Computed values

With PBE0@PBE, we obtain for the (010) surface of SnGe2N4 in P21/m (8.1 Å film) a computed lowest direct band-gap energy E_dir of 1.823 eV.
With HSEsol, we obtain for PbSnS2 in R-3m a computed lowest direct band-gap energy E_dir of 0.291 eV.
With PBE, we obtain for KSn2AsBr2 (11-20) in P-6m2 (d_slab = 8.3 Å) a computed lowest direct band-gap energy E_dir of 0.681 eV.
Calculations on a sheet of BiSbTe3 in R3m (3 layers) with HSE06 yield a computed lowest direct band-gap energy E_dir of 0.563 eV.